Simulation summary

Ga2AlSb3 (space group P3m1, no. 156) by DFT-PBE -> cell volume per atom 30.1 Å3/atom